N on O's site in amorphous Ga-Zn oxide (Ga:Zn = 1:5) (at an O site originally bonded to Zn at 1.85 Å, Zn at 1.94 Å, Zn at 2.02 Å, Zn at 2.44 Å, Fermi level at the conduction band minimum, against ½N2 and ½O2) was studied in HSE (remark: a learned potential made the glass; not checked against measurements, and a related check on crystals missed; one site in one model; includes a lasting rearrangement of the glass), where its formation energy in charge state -1 equals 3.26 eV.